compound	system	method	remark	result
amorphous HfO2 with 6.7 OH per nm²	reaction O-H* + RuCpEt(CO)2 → O-Ru(C5H5)(CO)2* + C2H6 (RuCpEt(CO)2 = dicarbonyl(cyclopentadienyl)(ethyl)ruthenium), 1.19 nm² cell	HSE06-D3(BJ)//r²SCAN+rVV10	r2SCAN+rVV10 missed its lab check on barriers; one patch of a glass that a learned potential made	activation barrier (from the adsorbed state) 1.89 eV; transition-state energy (relative to the separated reactants) 0.62 eV
SiH$_{3}$Cl(a) → SiH$_{2}$Cl(a) + H(a) on Si-terminated C54-TiSi$_{2}$(111) with 8.8 atoms/nm² of predeposited Si	1.36 nm² of surface per periodic cell	rev-vdW-DF2	-	Si-H distance in the transition state (breaking bond) 1.79 Å; magnitude of the transition state's imaginary frequency (rigid slab) 299 cm-1; net Bader charge on the adsorbate in the transition state -0.29 e; zero-point correction to the forward barrier -0.10 eV
clean Co(0001)	surface Co atom (bonded to 9 Co, and to Al of the adsorbate; level with the adsorbate-free surface's top heavy atom; one of 3 alike) beside reacted AlMe3 (split into CH3Al (on Co) and 2 × CH3 (on Co)), surface coverage 1.19 nm⁻²	r²SCAN ΔSCF on r²SCAN+rVV10 geometries	its lab check passed, but had no case like this; its calibration, in a metal, may not carry over; other products may be lower; about the mean of a spin-split line	core-level Co 2p3/2 binding energy (from the Fermi level, calibrated to one measured line) 778.37 eV
gaseous AsHF2⁻	doublet, anion of: difluoroarsine	ωB97X-D3(BJ)	-	zero-point energy 0.265 eV
PO adsorbed on Si-terminated Mo3Si(110)	-	optB88-vdW//rev-vdW-DF2	the same calculation in rev-vdW-DF2 missed its lab check	formation energy (against H2O(g), PH3(g) and H2(g)) -1.27 eV
an O vacancy near the interface of amorphous HfO2 on amorphous In3GaZn2O8	0.0 Å into the amorphous HfO2 from interface 2	DFT-HSE06	one site in one model; one charge is only metastable; includes a wider rearrangement of the stack; a lower structure may be missing; this method missed its lab check	transition level above valence band of amorphous In3GaZn2O8 (+2/0) 3.08 eV
the gas-phase dissociative ionization e⁻ + SbCl2(OEt) → SbCl(OEt) + Cl⁺ + 2 e⁻	-	PBE0-D3(BJ)//ωB97X-D3(BJ)	not checked against measurements	thermochemical threshold energy at 0 K 16.52 eV
InGaZnO$_{4}$ (amorphous, quench rate = 270 K/ps)	In atom (neighbours O at 2.12, 2.25, 2.26, 2.28 and 2.30 Å; H at 1.90 Å; nearest metal Ga at 2.99 Å; 1.9 Å from the defect) at interstitial H (charge -1; as H on metal; nearest metals In at 1.9 Å, In at 1.9 Å, Zn at 2.9 Å, Ga at 3.1 Å and Zn at 3.7 Å)	LAK ΔSCF on r²SCAN geometries	not checked against measurements; a learned potential made the glass; usually not the lowest form at this charge; without the cell's charged background, about 0.2 eV higher per unit of positive charge	core-level In 3d binding-energy shift (relative to its element's mean in the defect-free film) 0.21 eV
GaN (gallium nitride)	nearest-neighbor v$_{\mathrm{Ga}}$–B$_{\mathrm{Ga}}$ pair, charge -3, C1 symmetry, local vibrational mode: the highest of 6 found about its light atoms, mainly a stretch of N-B	RPBE at r²SCAN's lattice	the defect has a further local mode, which wasn't calculated; further local modes may be missing	harmonic wavenumber 934 cm-1
non-crystalline In–Ga–Zn oxide with [In]:[Ga]:[Zn] = 2:2:1	O atom (bonded to 2 In and 1 Ga; 3.97 Å from the defect) at interstitial H (charge +1; as a hydroxyl; nearest metals Ga at 2.4 Å, In at 2.5 Å, Zn at 2.8 Å, Ga at 2.9 Å and In at 3.4 Å)	HSE06 on r²SCAN geometries	such values missed their lab check; a learned potential made the glass	quadrupole coupling C_Q of ¹⁷O 6.20 MHz
reaction Al(CH3CH(CH2)CH3)2* + Co(tmeda)Cl2* → Al(CH3CH(CH2)CH3)2Cl* + Co(tmeda)Cl* on Al/Co-terminated CoAl(110)	tmeda: tetramethylethylenediamine	optB88-vdW//rev-vdW-DF2	the same calculation in rev-vdW-DF2 missed its lab check; close to its periodic image, so may depend on the cell's size; no saddle, as the path falls straight to the products; the top lies below the separated reactants or products	energy of the proposed path's top above the separately adsorbed reactants -0.57 eV
4H-silicon carbide	nearest-neighbor v$_{\mathrm{C}}$–B$_{\mathrm{Si}}$ pair, most stable geometry for each charge state	DFT-HSE06	not checked against measurements	lowest principal value of the elastic dipole (positive if it expands the crystal) (charge 0) -22.2 eV; middle principal value of the elastic dipole (positive if it expands the crystal) (charge 0) -6.6 eV; highest principal value of the elastic dipole (positive if it expands the crystal) (charge 0) 0.1 eV